We ran r²SCAN+rVV10 with HSE06 band edges on a cubic ScAs(100) contact to tetragonal Zn<sub>3</sub>P<sub>2</sub>(001) (remark: this method failed a lab check: a barrier's change between two metals on one substrate) and found that its Schottky barrier Φ<sub>n</sub> is 1.12 eV and its Schottky barrier Φ<sub>p</sub> is 0.0540 eV.